First-principles data

the gas-phase dissociative ionization e⁻ + SiH2(SiMe3) → SiH(SiMe3)⁺ + H + 2 e⁻ by ωB97M-V//ωB97X-D3(BJ) (remark: not checked against measurements) -> 0 K thermochemical threshold energy 10.43 eV